Simulation summary

With TM, we obtain for Zr$_{3}$S$_{3}$Se$_{2}$Te in P3m1 (remark: doubtful) a near-Fermi-level density of states (DOS, window half-width ≈ 0.4 eV) of 0.226 states/eV per atom.

Calculations on scheelite lutetium orthoniobate with PBEsol (remark: doubtful) yield an electron band mass of 2.11 m_0.

Calculations on Hf$_{2}$ZrPt$_{3}$Al$_{3}$ in Amm2 with PET-MAD-S 1.6 (machine-learned potential) (remark: doubtful: it relaxed to a cell whose proportions differ from the given one's by over 8%) yield a K$_{0}$ of 159 GPa.

Calculations on RbAgO$_{2}$ in C2/c with r2SCAN yield a computed energy gap of 1.59 eV.